First-principles data

r2SCAN predicts that an O atom (neighbours Ga at 1.82 Å (which has 4 O), Ga at 1.86 Å (4 O), Zn at 2.05 Å (4 O); 2.8 Å from the defect) at an O vacancy with one H 3.3 Å away (charge -1; as H on metal; the missing O was bonded to 2 Ga and 1 Zn; the metals nearest to the vacant site are In at 1.5 Å, Ga at 1.8 Å, Zn at 2.1 Å, In at 3.2 Å and Ga at 3.3 Å) in amorphous 1:2:1 indium-gallium-zinc oxide (remark: such values missed their lab check; a learned potential made the glass; metals trap two of the electrons, and in HSE06 such forms are almost never as stable as charge +1) has a nuclear quadrupole coupling constant C_Q of ¹⁷O of 6.02 MHz and an electric field gradient asymmetry parameter of 0.21.

LAK on r2SCAN geometries predicts that a Zn atom (bonded to 3 O and 1 H; to 4 O without the defect; 1.80 Å from the defect) at an O vacancy holding one H (charge -1; as H on metal; the missing O was bonded to 2 In and 1 Ga; nearest metals In at 1.9 Å, Ga at 1.9 Å, In at 2.4 Å, Zn at 2.6 Å and Zn at 3.3 Å) in amorphous 2:1:3 indium-gallium-zinc oxide (remark: such values missed their lab check; a learned potential made the glass; it may ionize in a larger cell; metals trap two of the electrons, and in HSE06 such forms are almost never as stable as charge +1) has a ⁶⁷Zn quadrupolar coupling constant C_Q of 25.7 MHz.

HISS predicts that H interstitial close to the Ge(001)/HfO2 interface (1.4 Å into the amorphous HfO2 from interface 2, the lower (001) face of Ge against HfO2, bonded to 1 O at charge +1, bonded to 2 Hf at charge -1) (remark: one site in one model; one charge is only metastable; includes a wider rearrangement of the stack; its depth differs with its charge; the same calculation in HSE06 missed its lab check) has a defect level (+1/-1) above E_V of germanium of 2.42 eV.

HSE06 ΔSCF on r2SCAN geometries predicts that an O atom (neighbours Ga at 1.79 Å (which has 3 O), Zn at 1.92 Å (4 O), In at 2.22 Å (6 O); 2.28 Å from the defect) at an O vacancy holding one H (charge +1; as H on metal; the missing O was bonded to 1 In, 1 Ga and 1 Zn; nearest metals Ga at 1.9 Å, In at 2.1 Å, Zn at 2.2 Å, Ga at 3.5 Å and Zn at 3.6 Å) in amorphous 1:4:1 indium-gallium-zinc oxide (remark: not checked against measurements; a learned potential made the glass; without the cell's charged background, about 0.2 eV higher per unit of positive charge) has a XPS chemical shift ΔE_b of the O 1s level relative to its mean in the defect-free film of -0.54 eV.

optB88-vdW//rev-vdW-DF2 predicts that the dissociation of adsorbed CH3NH2 into adsorbed CH3 and NH2 on the Al-terminated Ni2Al3(10-11) surface (remark: the same calculation in rev-vdW-DF2 missed its lab check) has an activation energy from the adsorbed reactant of 1.61 eV and an apparent activation barrier, referenced to the gas-phase reactant of 0.29 eV.

rev-vdW-DF2//r2SCAN+rVV10 gives the reaction GeH3(g) + H* → GeH4(g) (abstraction by a radical) at a surface Ge atom next to Ge on H-covered Si(001)-2×1 (2.36 nm² cell) (remark: r2SCAN+rVV10 missed its lab check on barriers; no saddle was found) an overall activation energy (maximum energy increase from any state to any later state, including desorption) of 0.21 eV.

r2SCAN+rVV10//rev-vdW-DF2 predicts that the step from cyclo[C(CH2)CHCHCHCH]* and O* (initial state) to cyclo[C(CH)CHCHCHCH]* and OH* (final state) on the Rh(100) facet (remark: the same calculation in rev-vdW-DF2 missed its lab check) has an activation barrier from reactants adsorbed at infinite separation of 1.50 eV.

r2SCAN with HSE06 band edges gives the Pd_{Mg} defect in MgZn3Se4 (magnesium zinc selenide) (space group P-43m) (chemically ordered alloy) a ZPL (h⁺ capture at q = -1) of 1.59 eV, a d_FC (hole capture, initial charge state -1) of 0.31 eV, a ⟨ħω⟩ (h⁺ capture, initial q = -1) of 17 meV, a lower bound on the HR factor for hole capture at charge -1 of 18.2, a classical barrier for nonradiative hole capture in charge state -1 of 1.34 eV and a spectral width of the emission at T = 300 K (h⁺ capture, initial q = -1) of 0.30 eV.